Computed values

Within HSE06+D3, PbBiTe$_2$I (space group P2$_1$/m, monoclinic) is found to have a formation energy of -0.37 eV per atom. Within HSE06, In$_2$GeSe (space group I$\bar{4}$2d, tetragonal) is found to have a formation energy of -0.30 eV per atom. K$_3$LiTe (space group P$\bar{6}$m2, hexagonal) was studied in r2SCAN, where its formation energy equals -0.70 eV per atom. Within r2SCAN, ordered Ge$_{0.75}$Si$_{0.25}$O$_2$ (space group Immm, orthorhombic) is found to have a formation energy of -2.05 eV per atom. Within r2SCAN, Pd$_2$S (space group P4/mmm, tetragonal) is found to have a formation energy of -0.11 eV per atom. Ba$_4$AgHgGeSb (space group R3m, rhombohedral) was studied in r2SCAN, where its formation energy equals -0.75 eV per atom. Sc$_2$MoO$_6$ (space group P2/c, monoclinic) was studied in r²SCAN+U, where its formation energy equals -3.06 eV per atom. Within HSEsol, tetragonal PbTiO3 (space group P4mm) is found to have a formation energy of -2.45 eV per atom. As measured, it has a formation enthalpy of -286.5 kcal/mol (distorted CaTiO3 type, 298 K). Within r2SCAN, orthorhombic PdSi is found to have a formation energy of -0.51 eV per atom. Measurements on it find a formation enthalpy of -54 kJ/mol. Within r²SCAN+rVV10, ZnTe$_2$ (space group Pa$\bar{3}$, cubic) is found to have a formation energy of -0.23 eV per atom. In4AlN5 (space group Cmc21) was studied in r²SCAN+rVV10, where its formation energy equals -0.44 eV per atom. ZnAl$_4$As$_4$Se (space group R3m, rhombohedral) was studied in r2SCAN, where its formation energy equals -0.67 eV per atom. Within r²SCAN+rVV10, Al$_2$GeSe (space group Pmc2$_1$, orthorhombic) is found to have a formation energy of -0.41 eV per atom. Within r2SCAN, Ag$_2$CuPSe$_4$ (space group Pmn2$_1$, orthorhombic) is found to have a formation energy of -0.16 eV per atom. SnTa2TeO10 (space group P1) was studied in r2SCAN, where its formation energy equals -2.19 eV per atom. Al$_4$As$_2$S$_3$ (space group Cmc2$_1$, orthorhombic) was studied in r²SCAN+rVV10, where its formation energy equals -0.94 eV per atom.